1. HfWTi2O8 in #6, -4.5% uniaxial strain along [100]: SevenNet-0 (machine-learned potential) energy relative to the unstrained cell 8.037 meV/atom, uniaxial stress, positive in tension -4.739 GPa
2. CdGeSb2Se5 in #156, -0.5% biaxial strain in the (0001) plane: rev-vdW-DF2 energy relative to the unstrained cell 0.443 meV/atom, mean in-plane stress, positive in tension -0.453 GPa
3. K2Hg3Ge2S8 in C2, +3.38% shear strain between [001] and [010]: PET-MAD-S 1.6 (machine-learned potential) energy relative to the unstrained cell 0.945 meV/atom, shear stress 0.349 GPa
4. Ca2Pb3Sn3 in #115, +0.75% biaxial strain in the (001) plane: PET-OMAD-S (machine-learned potential) energy relative to the unstrained cell 0.494 meV/atom, mean in-plane stress, positive in tension 0.366 GPa
5. Ba2TiSnO6 in #123, +1.2% uniaxial strain along [001]: SevenNet-0 (machine-learned potential) energy relative to the unstrained cell 1.264 meV/atom, uniaxial stress, positive in tension 2.386 GPa
6. Cd5S2SeTe2 in #160, +2% biaxial strain in the (0001) plane: Stillinger-Weber (force field) energy relative to the unstrained cell 7.032 meV/atom, mean in-plane stress, positive in tension 1.911 GPa
7. HfPtSe2Te2, two-dimensional structure, +1.5% biaxial strain in its plane: rSCAN energy relative to the unstrained cell 3.911 meV/atom, mean in-plane stress, positive in tension 1.084 N/m
8. Hf2Si2SeS in P4mm, +1.5% uniaxial strain along [001]: rev-vdW-DF2 energy relative to the unstrained cell 1.094 meV/atom, uniaxial stress, positive in tension 1.335 GPa
9. Ga3AsP2O12 in #5, -0.8% biaxial strain in the (100) plane: PBEsol energy relative to the unstrained cell 0.410 meV/atom, mean in-plane stress, positive in tension -0.591 GPa
10. LaBiFe2O6 in #155, -2.4% biaxial strain in the (0001) plane, other dimensions held: SevenNet-0 (machine-learned potential) energy relative to the unstrained cell 14.27 meV/atom, mean in-plane stress, positive in tension -8.074 GPa
11. In3GaPAs3 in #25, -1% biaxial strain in the (001) plane: PBEsol energy relative to the unstrained cell 1.495 meV/atom, mean in-plane stress, positive in tension -0.888 GPa
12. CdZnSSe in P3m1, -2.4% uniaxial strain along [0001]: LDA energy relative to the unstrained cell 3.895 meV/atom, uniaxial stress, positive in tension -2.174 GPa
13. zinc-blende Si0.5Ge0.5, +2.4% biaxial strain in the (110) plane: SCAN energy relative to the unstrained cell 14.68 meV/atom, mean in-plane stress, positive in tension 4.476 GPa
14. CdPbSSe in #160, -1% biaxial strain in the (10-10) plane: PET-OMAD-S (machine-learned potential) energy relative to the unstrained cell 1.439 meV/atom, mean in-plane stress, positive in tension -0.969 GPa
15. ordered W0.5Mo0.5O3 in #38, +1.12% shear strain between [010] and [001]: vdW-DF-C09 energy relative to the unstrained cell 0.331 meV/atom, shear stress 0.662 GPa
16. MoS2, sheet, +3% uniaxial strain along a shortest lattice vector, other dimensions held: PBEsol energy relative to the unstrained cell 9.912 meV/atom, uniaxial stress, positive in tension 3.756 N/m
17. wurtzite MgO in P63mc, +1.6% uniaxial strain along [11-20], other dimensions held: rigid-ion Morse (force field) energy relative to the unstrained cell 1.622 meV/atom, uniaxial stress, positive in tension 2.671 GPa
18. MnCoNi2 in #47, -1% uniaxial strain along [001]: CHGNet 0.3.0 (machine-learned potential) energy relative to the unstrained cell 0.511 meV/atom, uniaxial stress, positive in tension -1.317 GPa
19. R8 Ge, +2.4% biaxial strain in the (0001) plane: Tersoff (force field) (remark: doubtful: it relaxed to a cell whose proportions differ from the given one's by over 8%) energy relative to the unstrained cell 11.92 meV/atom, mean in-plane stress, positive in tension 3.685 GPa
20. MnPO4 in #63, +2% biaxial strain in the (001) plane: SevenNet-0 (machine-learned potential) energy relative to the unstrained cell 4.746 meV/atom, mean in-plane stress, positive in tension 3.268 GPa
21. Chevrel-phase Mo6SnS8, -0.8% uniaxial strain along [0001]: PBEsol energy relative to the unstrained cell 0.692 meV/atom, uniaxial stress, positive in tension -1.467 GPa
22. ordered ZnSe0.5S0.5 in #115, +1% biaxial strain in the (001) plane: PBE+D3(BJ) energy relative to the unstrained cell 0.851 meV/atom, mean in-plane stress, positive in tension 0.788 GPa
23. Ga3AlAs3Sb in #8, +5.4% shear strain between [010] and [100]: PBEsol energy relative to the unstrained cell 6.769 meV/atom, shear stress 1.657 GPa
24. Co2Ni2Cu4Al7 in #156, -3.6% biaxial strain in the (0001) plane, other dimensions held: MACE-MPA-0 (machine-learned potential) energy relative to the unstrained cell 36.94 meV/atom, mean in-plane stress, positive in tension -12.76 GPa
25. GeBiSbTe4, two-dimensional structure, +1.5% uniaxial strain along a shortest lattice vector: SevenNet-l3i5 (machine-learned potential) energy relative to the unstrained cell 0.829 meV/atom, uniaxial stress, positive in tension 0.769 N/m
26. ordered Si0.5Ge0.25Sn0.25 in #8, -1% uniaxial strain along [100]: MACE-MPA-0 (machine-learned potential) energy relative to the unstrained cell 0.468 meV/atom, uniaxial stress, positive in tension -0.614 GPa
27. Ga5P2As2Sb in #8, -4.5% biaxial strain in the (001) plane, other dimensions held: PBEsol energy relative to the unstrained cell 54.73 meV/atom, mean in-plane stress, positive in tension -9.309 GPa
28. B3N2P in #44, -0.8% uniaxial strain along [100]: r2SCAN energy relative to the unstrained cell 0.970 meV/atom, uniaxial stress, positive in tension -4.626 GPa
29. ReMoO5 in #9, +1% biaxial strain in the (100) plane: MACE-MPA-0 (machine-learned potential) energy relative to the unstrained cell 1.731 meV/atom, mean in-plane stress, positive in tension 2.183 GPa
30. Li8GeO6 in #185, -1% uniaxial strain along [1-100]: rigid-ion Morse (force field) energy relative to the unstrained cell 0.301 meV/atom, uniaxial stress, positive in tension -1.038 GPa
31. ordered Ge0.25Si0.75O2 in #71, +0.75% biaxial strain in the (001) plane: MACE-MPA-0 (machine-learned potential) energy relative to the unstrained cell 2.244 meV/atom, mean in-plane stress, positive in tension 5.545 GPa
32. paraelectric LiNbO3, +1% biaxial strain in the (11-20) plane: PBE energy relative to the unstrained cell 1.995 meV/atom, mean in-plane stress, positive in tension 3.040 GPa